Calculated properties

compound  symmetry  system  functional  remark  result
RbSnAs (rubidium tin arsenide)  P3m1  -  PBEsol on HSE06 bands + SOC  -  electron mobility at 300 K (mean over directions) 1411 cm²/(V s); electron mobility at 300 K (in the basal plane) 1541 cm²/(V s); electron mobility at 300 K (along c) 1153 cm²/(V s); hole mobility at 300 K (mean over directions) 141.8 cm²/(V s); hole mobility at 300 K (in the basal plane) 71.67 cm²/(V s); hole mobility at 300 K (along c) 282.1 cm²/(V s)
GeSi₃  P4̄m2  +1.6% [100] uniaxial strain  PBEsol on HSE06 bands + SOC  doubtful  electron mobility at 300 K (mean over directions) 939.6 cm²/(V s); electron mobility at 300 K (along the stress) 1699 cm²/(V s); electron mobility at 300 K (across the stress, on average) 559.9 cm²/(V s); hole mobility at 300 K (mean over directions) 1878 cm²/(V s); hole mobility at 300 K (along the stress) 1036 cm²/(V s); hole mobility at 300 K (across the stress, on average) 2299 cm²/(V s)
α-AgGaO₂  -  under an applied pressure of 5 GPa  PBEsol on HSE06 bands + SOC  -  electron mobility at 300 K (mean over directions) 225.1 cm²/(V s); electron mobility at 300 K (in the basal plane) 170.1 cm²/(V s); electron mobility at 300 K (along c) 335.0 cm²/(V s); hole mobility at 300 K (mean over directions) 33.42 cm²/(V s); hole mobility at 300 K (in the basal plane) 33.92 cm²/(V s); hole mobility at 300 K (along c) 32.41 cm²/(V s)
Li-Nb-Ir-In compound LiNbIrIn  F4̄3m  -  PBEsol on HSE06 bands + SOC  -  electron mobility at 300 K (mean over directions) 257.1 cm²/(V s); hole mobility at 300 K (mean over directions) 376.8 cm²/(V s)
ScPdAs  F-43m  -  PBEsol on HSE06 bands + SOC  -  electron mobility at 300 K (mean over directions) 70.13 cm²/(V s); hole mobility at 300 K (mean over directions) 943.4 cm²/(V s)
2H-WS2  P63/mmc  +1.2% shear strain between [0001] and [11-20]  PBEsol on HSE06 bands + SOC  -  electron mobility at 300 K (mean over directions) 217.2 cm²/(V s); hole mobility at 300 K (mean over directions) 896.5 cm²/(V s)
GaAlAs₂ (gallium aluminum arsenide)  P3m1  (0001) plane strained biaxially by +1%  PBEsol on HSE06 bands + SOC  -  electron mobility at 300 K (mean over directions) 3666 cm²/(V s); electron mobility at 300 K (in the strained plane, on average) 4255 cm²/(V s); electron mobility at 300 K (normal to the strained plane) 2486 cm²/(V s); hole mobility at 300 K (mean over directions) 285.3 cm²/(V s); hole mobility at 300 K (in the strained plane, on average) 338.9 cm²/(V s)
TiSi₂C₃  I4̄m2  -0.75% [001] uniaxial strain  PBEsol on HSE06 bands + SOC  -  electron mobility at 300 K (mean over directions) 95.51 cm²/(V s); electron mobility at 300 K (along the stress) 26.05 cm²/(V s); electron mobility at 300 K (across the stress, on average) 130.2 cm²/(V s)
MgZnO₂ (magnesium zinc oxide)  R3m  (101̄0) plane strained biaxially by +1.2%  PBEsol on HSE06 bands + SOC  -  electron mobility at 300 K (mean over directions) 237.5 cm²/(V s); electron mobility at 300 K (in the strained plane, on average) 242.6 cm²/(V s); electron mobility at 300 K (normal to the strained plane) 227.3 cm²/(V s)
RbKMg₂As₂ (rubidium potassium magnesium arsenide)  P4mm  -  PBEsol on HSE06 bands + SOC  -  electron mobility at 300 K (mean over directions) 339.5 cm²/(V s); electron mobility at 300 K (in the basal plane) 367.9 cm²/(V s); electron mobility at 300 K (along c) 282.5 cm²/(V s); hole mobility at 300 K (mean over directions) 24.59 cm²/(V s); hole mobility at 300 K (in the basal plane) 34.35 cm²/(V s); hole mobility at 300 K (along c) 5.069 cm²/(V s)
Mg₂CdZnO₄ (magnesium cadmium zinc oxide)  P4̄m2  (001) plane strained biaxially by +2%  PBEsol on HSE06 bands + SOC  -  electron mobility at 300 K (mean over directions) 165.1 cm²/(V s); electron mobility at 300 K (in the strained plane, on average) 164.1 cm²/(V s); electron mobility at 300 K (normal to the strained plane) 167.1 cm²/(V s)
Ca2Si  Fm-3m  +1.5% uniaxial strain along [001]  PBEsol on HSE06 bands + SOC  -  electron mobility at 300 K (mean over directions) 152.6 cm²/(V s); electron mobility at 300 K (along the stress) 138.7 cm²/(V s); electron mobility at 300 K (across the stress, on average) 159.5 cm²/(V s)
1T-HfS₂  -  -0.75% [112̄0] uniaxial strain  PBEsol on HSE06 bands + SOC  -  electron mobility at 300 K (mean over directions) 31.39 cm²/(V s); electron mobility at 300 K (along the stress) 48.40 cm²/(V s); electron mobility at 300 K (across the stress, on average) 22.89 cm²/(V s)
HfAuIn  F-43m  -  PBEsol on HSE06 bands + SOC  -  electron mobility at 300 K (mean over directions) 428.2 cm²/(V s); electron mobility at 300 K (in the strained plane, on average) 428.2 cm²/(V s); electron mobility at 300 K (normal to the strained plane) 428.2 cm²/(V s); hole mobility at 300 K (mean over directions) 86.83 cm²/(V s); hole mobility at 300 K (in the strained plane, on average) 86.83 cm²/(V s); hole mobility at 300 K (normal to the strained plane) 86.83 cm²/(V s)
Y2ScInN4  Pmmm  -  PBEsol on HSE06 bands + SOC  -  electron mobility at 300 K (mean over directions) 320.9 cm²/(V s)
GaPOS₃  P1  -  PBEsol on HSE06 bands + SOC  -  electron mobility at 300 K (mean over directions) 15.26 cm²/(V s)